1. amorphous SiO2 surface model (OH coverage = 4.1 nm⁻²), band of the rock of CH3 bonded to C (mixed with the C-C stretch of CH3 bonded to C; one mode per cell) at the reacting site before the step (O)2Hf(NEtMe)2* + H2O → (O)2Hf(NEtMe)(OH)* + HNEtMe (earlier: Hf(NEtMe)4 binds at O-H and loses NEtMe as HNEtMe, then the grafted group loses NEtMe as HNEtMe to another O-H), 1.5 nm² supercell: r²SCAN+rVV10 (remark: one small patch, and a learned potential made the glass) share of the named motion in the band 28 %
2. bare (110)-oriented Mo, band of the up-and-down vibration of H bonded to three Mo (mixed with the in-plane vibration of H bonded to three Mo; one mode per cell) at the reacting site after the step aniline → NHPh* + H* (aniline dissociates at a bond to H), 1.1 nm² supercell: r²SCAN+rVV10 (remark: the product may have lower forms) share of the named motion in the band 66 %
3. β-phase Si3N4 (10-10) surface with areal densities of 4.5 NH2/nm² and 4.5 NH/nm², band of the wag of NH2 bonded to Si (mixed with the motion of the slab's own bonds; 6 modes per cell) at the reacting site before the step N-H* + HfCl4 → N-HfCl3* + HCl, 1.3 nm² supercell: r²SCAN+rVV10 (remark: less sure, as it couples to atoms that were held) share of the named motion in the band 70 %
4. Al2O3(0001) (α phase, bare surface), band of the antisymmetric deformation of CH3 bonded to Si (mixed with the umbrella of CH3 bonded to N; antisymmetric deformation of CH3 bonded to N; 5 modes per cell) at the reacting site after the step SiMe2(NMe2)2 → SiMe2(NMe2)* + NMe2*, 1.4 nm² supercell: r²SCAN+rVV10 (remark: other bonds also changed, which the equation doesn't show; the product may have lower forms) share of the named motion in the band 63 %